Crystal  Case  Theory  Remark  Binding energy of F relative to an interstitial F 4.7 Å into the amorphous Si$_3$N$_4$, E$_F$ at the valence-band maximum of GaN (positive = bound) [eV]  Fluorine binding energy relative to the interstitial 4.7 Å inside amorphous Si$_3$N$_4$, with the Fermi level at the middle of the GaN band gap (positive if bound) [eV]  E$_b$,F (positive if bound) w.r.t. interstitial F 4.7 Å into amorphous Si$_3$N$_4$ at E$_F$ = E$_C$(GaN) [eV]
V_N–F complex near the Si$_3$N$_4$/polar GaN interface  Si$_3$N$_4$/GaN interface #1 (Ga-polar, (0001)), 1.5 Å on the amorphous Si$_3$N$_4$ side  r²SCAN  one site in one model; the defect moves or rebonds away from this site; not checked against measurements  3.86  1.94  0.55